- one Re atom on a free-standing trigonal-prismatic (1H) MoSe2 monolayer missing one Se atom from its upper face: rev-vdW-DF2 on r2SCAN+rVV10 geometries (remark: the same calculation in r2SCAN+rVV10 missed its lab check) binding energy (at its deepest site, against the free atom, positive if bound) 4.83 eV, energy relative to an adatom on the pristine sheet (at its deepest site) -3.43 eV
- an intermediate of the gas-phase oxidative addition Ru(CH2CHCHCH2)(CO)2 + CH4 → RuH(CH2CHCHCH2)(CH3)(CO)2, singlet, with both the old and the new bonds: PBE0-D3(BJ)//ωB97X-D3(BJ) (remark: not checked against measurements) enthalpy at 298 K relative to the separated reactants -23.7 kJ/mol
- F/Ag(100) with 24.1 F atoms nm⁻² adsorbed on the originally clean surface, removal of one surface atom as Ag(g), cell area 1.33 nm²: r2SCAN+rVV10 (remark: not checked against measurements; a rebuilt layer, which a real surface needn't reach; an upper bound) removal energy (at the easiest site found, with any ligands taken from the surface) 3.75 eV
- H/Ge(001)-(2×1), reaction SnCl2(g) + H* → SnHCl2* (insertion in a surface bond) at a surface Ge atom, surface supercell of 2.56 nm²: transition-state theory on HSE06-D3(BJ)//r2SCAN+rVV10 (remark: not checked against measurements; a lower path may exist) log10 of the rate of crossing the barrier in s⁻¹ (from the gas at 1 Torr, per free site, 300 °C) -3.8, log10 of the rate of crossing the barrier in s⁻¹ (from the gas at 1 Torr, per free site, 400 °C) -3.0, log10 of the rate of crossing the barrier in s⁻¹ (from the gas at 1 Torr, per free site, 500 °C) -2.3, log10 of the rate constant of crossing the barrier in s⁻¹ (from the adsorbed state, 300 °C) 0.2, log10 of the rate constant of crossing the barrier in s⁻¹ (from the adsorbed state, 400 °C) 2.1, log10 of the rate constant of crossing the barrier in s⁻¹ (from the adsorbed state, 500 °C) 3.5
- Si0.5Ge0.5(100), with OH on each dimer's Si and H on its Ge, on alternate sides of the row, etch step (*GeH)(*Si)2Si(OH) + HF(g) → (*GeH)(*Si)2SiF + H2O(g) (HF replacing OH), at the Si that starts bonded to O at 1.66, Si at 2.35, Si at 2.36 and Ge at 2.47 Å, whose 1.66 Å bond breaks, 1.22 nm² cell: r2SCAN+rVV10 (remark: its k-points omit Γ, so the gap may be too wide; one random arrangement of the alloy) lowest unoccupied level of the slab (after the step, with any gaseous product gone, relative to vacuum) -3.42 eV
- shorted capacitor of tetragonal (P4mm) PbTiO3 (001) on SrO-ended SrRuO3(001) and under Pt(001), thickness 17 cation planes, TiO2 ending, SrRuO3 (cubic perovskite) and Pt (fcc) strained to fit the film, abrupt monodomain, downward polarization, plane 1 at the top interface: r2SCAN+rVV10 (remark: not checked against measurements) mean cation Bader charge in cation plane 1 2.23 e, mean cation Bader charge in cation plane 2 1.44 e, mean cation Bader charge in cation plane 3 2.30 e, mean cation Bader charge in cation plane 4 1.43 e, mean cation Bader charge in cation plane 5 2.30 e, mean cation Bader charge in cation plane 6 1.43 e
- LaAlO3 in the amorphous state, reaction Al-O + H2 → Al-H + H-O of one molecule with one Al-O bond, lowest among the bonds of this kind examined: r2SCAN on r2SCAN+rVV10 geometries (remark: barely checked against measurements; a learned potential made the glass; probably about 0.2 eV too low, to judge by coupled cluster on molecules; the search is unsure in glasses with a metal; the molecule may have easier ways to react; the attacked bond doesn't fully break) transition-state energy (relative to the free gas and the empty glass) 1.00 eV
- gas-phase dissociative ionization e⁻ + Cr(CO)4(CNMe) → Cr(CO)4 + CNMe⁺ + 2 e⁻, CNMe: methyl isocyanide: PBE0-D3(BJ)//ωB97X-D3(BJ) thermochemical threshold energy at 0 K 13.14 eV
- molybdenum (Im-3m), (100) cleavage through a layer of substitutional Si on Mo sites, Si areal density 2.52 nm⁻², i.e. 1 per 4 in-plane primitive cells, uncharged cell, interlayer spacing 1.58 Å at the cut: r²SCAN (remark: r2SCAN probably overstates the clean faces' magnetism) rigid separation energy (at a rigid opening of 2.2 Å) 5.943 J/m², rigid separation energy (rigidly separated, far apart) 6.946 J/m²
- amorphous InGaZnO_x (In/Ga/Zn molar ratio 5/1/6), Ga atom (neighbours O at 1.83, 1.85, 1.86 and 1.90 Å; nearest metal Zn at 2.72 Å), pristine structure from quench run 5: r²SCAN (remark: not checked against measurements; a learned potential made the glass) initial-state Ga 1s binding-energy shift (relative to its element's mean in the defect-free film) 0.39 eV
- anatase titanium dioxide (I41/amd), Co_Ti, μ_tot(q = 0) = 3 μB, μ_tot(q = -1) = 4 μB, q = 0 in a metastable atomic configuration: HISS + one-dimensional multiphonon theory with HSE06 coupling (remark: the same atoms are lower as another defect; the carrier changes its orbital on the way; the host also self-traps holes; from an extrapolated curve; such values missed their lab check badly, and real capture can be far faster) direct multiphonon capture cross-section at 300 K (hole capture at charge -1) 5.5e-15 cm²
- hydroxylated m-HfO2(-111) with terminal and bridging OH coverages of 2.3 and 2.3 nm⁻², Cl atom (bonded to Si, and to Hf of the surface; Cl-Si 2.14 Å, Cl-surface Hf 2.96 Å) of intact adsorbed SiMeCl3, adsorbate coverage of 0.76 per nm²: PBEsol ΔSCF on r2SCAN+rVV10 geometries (remark: its lab check passed, but had no case like this; at best metastable, as a reacted form is lower) core-level Cl 2p3/2 binding energy (from the vacuum level of the adsorbate-free surface, calibrated to one measured line) 204.88 eV